Computed values

SrAsH (P2$_{1}$/m, No. 11) / DFT (PBEsol) / direction-averaged hole mass m$_{h}$ (harmonic mean): 0.234 m0 / isotropic shear modulus μ (Hill approximation): 22.30 GPa / E$_{Hill}$: 55.70 GPa / isotropic Poisson ratio (VRH): 0.249 / aggregate compressional wave velocity V$_{P}$: 3.969 km/s
Ag$_{2}$SiSTe$_{2}$ (Cmc2$_{1}$, No. 36) / DFT (PBEsol) / direction-averaged hole mass m$_{h}$ (harmonic mean): 0.534 m0 / median optical transition energy: 3.215 eV
B4As3P (P-43m) / LAK / direction-averaged hole mass m$_{h}$ (harmonic mean): 0.241 m0 / median optical transition energy: 6.317 eV / excess enthalpy over a mechanical mixture of F$\bar{4}$3m BP and F$\bar{4}$3m BAs: 14.43 meV per atom
GeO (Imm2), sheet, 4 layers / DFT-LDA / direction-averaged hole mass m$_{h}$ (harmonic mean): 2.407 m0
Sr$_{2}$CdTeO$_{6}$ (C2/m, No. 12) / r2SCAN meta-GGA (remark: doubtful) / direction-averaged hole mass m$_{h}$ (harmonic mean): 2.253 m0
Hf$_{3}$SnS$_{8}$ (P2/m, No. 10), ultrathin sheet, 1 layer / DFT-LDA / direction-averaged hole mass m$_{h}$ (harmonic mean): 0.303 m0
scandium oxychloride (Pmmn, No. 59) / r2SCAN+D3(BJ) (remark: doubtful) / direction-averaged hole mass m$_{h}$ (harmonic mean): 0.928 m0
InSb$_{5}$Se$_{4}$Te$_{5}$ (Cm, No. 8) / TASK / direction-averaged hole mass m$_{h}$ (harmonic mean): 0.390 m0